Simulation summary

Q: What does MACE-MPA-0 (machine-learned potential) give for GeSiN2O (Cm)?
A: The average volume per atom is 13.1 Å^3/atom.